Computed values

Compound	Symmetry	System	Method	Density of states within about 0.4 eV of the Fermi energy [states/eV per atom]	Electron spin polarization in an energy window around E_F [%]	net spin magnetisation per cell [Bohr magnetons]	Largest single-site spin moment (m_max) [Bohr magnetons]
CMoNTi	P63mc	neutral antisite Mo on the Ti sublattice, 32-site supercell	optB86b-vdW	0.638	1.32	3.401	0.444